compound, symmetry, case, functional, remark, volume change per Cr atom (from the pure host) [Å³]
Cu, Fm-3m, "ordered alloy with Cr on 1 of 16 Cu sites, neutral Cu15Cr cell of symmetry Im-3m", r2SCAN, good to about 1 Å³, 4.0